Simulation summary

compound & space group & theory & remark & maximum zone-center phonon frequency (no LO-TO splitting) [cm^-1] \\
\hline
AuZnGa & P-62m, hexagonal & DFT (PBEsol) & without LO-TO splitting & 195 \\
TiCrH & Amm2, orthorhombic & MACE-MPA-0 (machine-learned potential) & without LO-TO splitting & 1589 \\
VNbCN & P3m1, trigonal & SevenNet-0 (machine-learned potential) & without LO-TO splitting & 593 \\
Hf3Zr2S10 & C2/m, monoclinic & MACE-MPA-0+D3(BJ) (machine-learned potential) & without LO-TO splitting & 332 \\